Calculated properties

Within a photodiode's simulation (drift-diffusion from r²SCAN and HSE06, with an input set by hand), N3ScY2 [P-3m1, #164] (wavelength: 355, thickness: 2000, diameter: 80, bias: 5, gap: HSE06, bands: semilocal, permittivity: 33) (remark: with an input set by hand) is found to have a quantum efficiency at 355 nm of 100 %.

MgZnS2 [Pna21] (wavelength: 355, thickness: 2000, diameter: 80, bias: 5, gap: HSE06, bands: semilocal) was studied in a photodiode's simulation (drift-diffusion, with HSE06's gap and AMSET on r²SCAN's bands), where its quantum efficiency at 355 nm equals 0.00 % and its bandwidth-efficiency product equals 0.00 GHz.